Computed values

the reaction CoCp(CO)2* → Co(cyclo[CCHCHCHCH])(CO)2* + H* on Si-terminated CoSi2(111) precovered with 2.7 N(CH3)2 per nm² (1.49 nm² cell) was studied in rev-vdW-DF2, where its TS C···H distance (bond cleavage) equals 1.38 angstrom, its abs(ν_imag) at the TS, rigid slab equals 483 cm^-1, its net Bader charge of the adsorbate at the transition state equals -0.76 e and its zero-point vibrational energy correction to the forward reaction barrier equals -0.16 eV.
Co at an interstitial site in ceria (CeO2) (Fm-3m) was studied in r²SCAN with HSE06 band edges (remark: a lower state may be missing; such peaks were too low in GaN), where its luminescence peak if a centre of charge +1 captures a hole radiatively equals 2.15 eV.
Within rev-vdW-DF2 on r²SCAN+rVV10 geometries, the reaction Si-Si + H2S → Si-SH + H-Si of one molecule with one Si-Si bond in amorphous Si40C44H60 (SiC:H, [H] = 42 at.%) (min. found across such bonds) (remark: barely checked against measurements; the glass is a bond-switching model; probably about 0.2 eV too low, to judge by coupled cluster on molecules) is found to have an energy of the activated complex relative to the free gas and the bare glass of 0.89 eV.
Within r2SCAN, an O vacancy with added 2 H near the interface of amorphous HfO2 on amorphous InGa3Zn2O8 (0.7 Å into the amorphous InGa3Zn2O8 from interface 1) (remark: one site in one model; a nearby site is lower; a lower state of another sort isn't counted; a lower structure may be missing; the passivant doesn't stay bonded at the defect; includes a wider rearrangement of the stack; not checked against measurements) is found to have an Eb relative to 2 free H atoms (positive if bound), EF at the VBM of a-InGa3Zn2O8 of 8.93 eV, an energy released on binding 2 free H atoms, for EF at mid-gap of amorphous InGa3Zn2O8 of 7.22 eV and a passivation energy gain relative to 2 free H atoms (positive = bound), for the Fermi level at EC in a-InGa3Zn2O8 of 5.51 eV.